Simulation summary

1. amorphous InGaZnO<sub>4</sub> quenched at 270 K/ps, Zn atom (with a share of the trapped electrons; neighbours O at 1.96, 2.03 and 2.26 Å; nearest metal Zn at 2.76 Å; 1.49 Å from the defect) at an O vacancy (charge 0; the missing O was bonded to 2 In and 2 Zn; nearest metals Zn at 1.5 Å, Zn at 1.9 Å, In at 1.9 Å, In at 2.4 Å and Ga at 3.5 Å): HSE06 ΔSCF on r2SCAN geometries (remark: not checked against measurements; a learned potential made the glass) ΔBE(Zn 2p) relative to the Zn mean in the defect-free film 0.18 eV
2. amorphous phase of In-Ga-Zn-O with 2:2:1 cation stoichiometry, Zn atom (neighbours O at 1.95, 1.98, 2.02 and 2.10 Å; nearest metal Ga at 2.97 Å; 3.84 Å from the defect) at interstitial H (charge +1; as a hydroxyl; nearest metals Ga at 2.4 Å, In at 2.5 Å, Ga at 2.5 Å, Zn at 2.6 Å and Ga at 2.9 Å): r2SCAN ΔSCF (remark: not checked against measurements; a learned potential made the glass; without the cell's charged background, about 0.2 eV higher per unit of positive charge) ΔBE(Zn 2p) relative to the Zn mean in the defect-free film 0.68 eV
3. amorphous SiO2 on amorphous InGaZnO4, Zn atom (bonded to 4 O at 1.92 to 2.00 Å; 2.4 Å from the defect's centre; 0.4 Å into the amorphous InGaZnO4 from the interface) at an O vacancy with added 2 H (charge +2; 1.0 Å into the amorphous SiO2 from the interface) in a stack: HSE06 ΔSCF (remark: atoms' shifts narrowly missed their lab check; one small model of the interface; includes a wider rearrangement of the stack) ΔBE (Zn 2p, same atom, with defect minus without) 0.64 eV
4. amorphous gallium zinc oxide with an atomic Ga:Zn ratio of 1:2, Zn atom (neighbours O at 1.92, 2.05, 2.10 and 2.12 Å; nearest metal Ga at 2.76 Å; 2.42 Å from the defect) at an O vacancy (charge +2; the missing O was bonded to 2 Ga and 2 Zn; nearest metals Ga at 2.1 Å, Zn at 2.4 Å, Zn at 2.8 Å, Ga at 3.0 Å and Zn at 3.4 Å): HSE06 ΔSCF on r2SCAN geometries (remark: not checked against measurements; a learned potential made the glass; includes a lasting rearrangement of the glass; without the cell's charged background, about 0.2 eV higher per unit of positive charge) ΔBE(Zn 2p) relative to the Zn mean in the defect-free film 0.60 eV
5. amorphous phase of In-Ga-Zn-O with 1:3:6 cation stoichiometry, Zn atom (with a share of the trapped electrons; neighbours O at 1.90, 2.06 and 2.10 Å; nearest metal In at 2.58 Å; 5.87 Å from the defect) at an O vacancy holding one H (charge -1; as H on metal; the missing O was bonded to 1 In, 1 Ga and 1 Zn; nearest metals Ga at 2.1 Å, Zn at 2.3 Å, Zn at 3.1 Å, In at 3.4 Å and Zn at 3.5 Å): LAK ΔSCF on r2SCAN geometries (remark: not checked against measurements; a learned potential made the glass; it may ionize in a larger cell; metals trap two of the electrons, and in HSE06 such forms are almost never as stable as charge +1; without the cell's charged background, about 0.2 eV higher per unit of positive charge) ΔBE(Zn 2p) relative to the Zn mean in the defect-free film -0.21 eV
6. amorphous phase of In-Ga-Zn-O with 1:3:2 cation stoichiometry, Zn atom (neighbours O at 2.00, 2.05, 2.06, 2.10 and 2.12 Å; nearest metal Ga at 2.96 Å), quenched structure 4, no defects: LAK ΔSCF on r2SCAN geometries (remark: not checked against measurements; a learned potential made the glass) ΔBE(Zn 2p) relative to the Zn mean in the defect-free film -0.22 eV
7. wurtzite ZnO (No. 186), defect pair of N substituting for O and a Zn self-interstitial, charge +1, atom: Zn with 4 O at 1.92 to 2.32 Å, 1 N at 2.03 Å and 5 Zn at 2.42 to 2.72 Å, part of the defect: PBEsol ΔSCF on r2SCAN geometries (remark: such values missed their lab check, which had only other elements) Zn 2p XPS chemical shift relative to the defect-free host 1.24 eV
8. amorphous In-Ga-Zn oxide (In:Ga:Zn = 4:2:3), Zn atom (neighbours O at 1.94, 1.96 and 2.24 Å; H at 1.61 Å; nearest metal Zn at 2.57 Å; 1.61 Å from the defect) at interstitial H (charge -1; as H on metal; nearest metals Zn at 1.6 Å, Zn at 2.0 Å, Ga at 2.5 Å, In at 3.2 Å and In at 3.2 Å): HSE06 ΔSCF on r2SCAN geometries (remark: not checked against measurements; a learned potential made the glass; usually not the lowest form at this charge; without the cell's charged background, about 0.2 eV higher per unit of positive charge) ΔBE(Zn 2p) relative to the Zn mean in the defect-free film -0.02 eV
9. amorphous In-Ga-Zn oxide (In:Ga:Zn = 2:1:2), Zn atom (neighbours O at 1.92, 1.94 and 1.96 Å; H at 1.72 Å; nearest metal Zn at 2.87 Å; 1.72 Å from the defect) at an O vacancy holding one H (charge +1; as H on metal; the missing O was bonded to 2 In and 2 Zn; nearest metals Zn at 1.8 Å, Zn at 1.9 Å, In at 2.2 Å, In at 2.6 Å and Ga at 3.4 Å): HSE06 ΔSCF on r2SCAN geometries (remark: not checked against measurements; a learned potential made the glass; without the cell's charged background, about 0.2 eV higher per unit of positive charge) ΔBE(Zn 2p) relative to the Zn mean in the defect-free film 0.40 eV
10. amorphous In-Ga-Zn oxide (In:Ga:Zn = 2:1:1), Zn atom (neighbours O at 1.93, 2.00 and 2.02 Å; H at 1.70 Å; nearest metal Zn at 2.72 Å; 1.7 Å from the defect) at an O vacancy holding one H (charge -1; as H on metal; the missing O was bonded to 1 In, 1 Ga and 1 Zn; nearest metals Zn at 1.9 Å, In at 2.2 Å, Ga at 2.4 Å, Ga at 3.0 Å and Ga at 3.4 Å): r2SCAN ΔSCF (remark: not checked against measurements; a learned potential made the glass; metals trap two of the electrons, and in HSE06 such forms are almost never as stable as charge +1; includes a lasting rearrangement of the glass; without the cell's charged background, about 0.2 eV higher per unit of positive charge) ΔBE(Zn 2p) relative to the Zn mean in the defect-free film 0.21 eV
11. amorphous phase of In-Ga-Zn-O with 1:4:1 cation stoichiometry, Zn atom (with a share of the trapped electrons; neighbours O at 1.99, 2.05, 2.15 and 2.20 Å; nearest metal Ga at 2.40 Å; 3.17 Å from the defect) at an O vacancy holding one H (charge -1; as H on metal; the missing O was bonded to 3 Ga; nearest metals Ga at 1.8 Å, Ga at 2.2 Å, Ga at 2.4 Å, Ga at 2.8 Å and Zn at 3.2 Å): HSE06 ΔSCF on r2SCAN geometries (remark: not checked against measurements; a learned potential made the glass; it may ionize in a larger cell; metals trap two of the electrons, and in HSE06 such forms are almost never as stable as charge +1; without the cell's charged background, about 0.2 eV higher per unit of positive charge) ΔBE(Zn 2p) relative to the Zn mean in the defect-free film -0.59 eV
12. amorphous phase of In-Ga-Zn-O with 1:1:2 cation stoichiometry, Zn atom (neighbours O at 1.90, 1.98, 1.98 and 1.99 Å; nearest metal In at 3.01 Å; 2.33 Å from the defect) at interstitial H (charge +1; as a hydroxyl; nearest metals Zn at 2.3 Å, In at 2.6 Å, In at 2.8 Å, Ga at 2.8 Å and Zn at 3.3 Å): HSE06 ΔSCF on r2SCAN geometries (remark: not checked against measurements; a learned potential made the glass; without the cell's charged background, about 0.2 eV higher per unit of positive charge) ΔBE(Zn 2p) relative to the Zn mean in the defect-free film 0.51 eV
13. amorphous gallium zinc oxide with an atomic Ga:Zn ratio of 1:5, Zn atom (with a share of the trapped electrons; neighbours O at 1.99, 1.99 and 2.04 Å; nearest metal Ga at 2.41 Å; 4.89 Å from the defect) at an O vacancy holding one H (charge -1; as H on metal; the missing O was bonded to 1 Ga and 2 Zn; nearest metals Zn at 1.8 Å, Zn at 2.1 Å, Zn at 2.7 Å, Zn at 2.7 Å and Ga at 2.9 Å): LAK ΔSCF on r2SCAN geometries (remark: not checked against measurements; a learned potential made the glass; metals trap two of the electrons, and in HSE06 such forms are almost never as stable as charge +1; without the cell's charged background, about 0.2 eV higher per unit of positive charge) ΔBE(Zn 2p) relative to the Zn mean in the defect-free film 0.01 eV
14. amorphous In-Zn oxide (In:Zn = 1:3), Zn atom (neighbours O at 1.89, 1.99, 2.00 and 2.02 Å; nearest metal Zn at 2.61 Å; 3.93 Å from the defect) at interstitial H (charge +1; as a hydroxyl; nearest metals Zn at 2.5 Å, In at 2.6 Å, Zn at 2.6 Å, Zn at 2.6 Å and Zn at 2.6 Å): LAK ΔSCF on r2SCAN geometries (remark: not checked against measurements; a learned potential made the glass; without the cell's charged background, about 0.2 eV higher per unit of positive charge) ΔBE(Zn 2p) relative to the Zn mean in the defect-free film 0.20 eV
15. amorphous HfO<sub>2</sub>/amorphous InGa<sub>3</sub>Zn<sub>2</sub>O<sub>8</sub> heterostructure, Zn atom (bonded to 2 O at 1.91 to 1.98 Å and 1 In at 2.76 Å; 1.6 Å from the defect's centre; 3.3 Å into the amorphous InGa3Zn2O8 from the interface) at an O vacancy (charge 0; 2.5 Å into the amorphous InGa3Zn2O8 from the interface) in a stack: r2SCAN ΔSCF on HSE06 geometries (remark: atoms' shifts narrowly missed their lab check; one small model of the interface) ΔBE (Zn 2p, same atom, with defect minus without) 0.19 eV